With r²SCAN, we obtain for interstitial S at the asymmetric 52.2° grain boundary (3 -4 0)/(2 -11 10) (Σ75) in fcc Cu (site ranked 9 of 62 from the most stable by a learned potential, 1.04 solute atoms per nm²) (remark: the solute changed the boundary's structure) a d_min(S-Cu) of 2.30 Å, a q_Bader(S solute) of -0.76 e and a S solute Voronoi volume of 12.5 Å^3.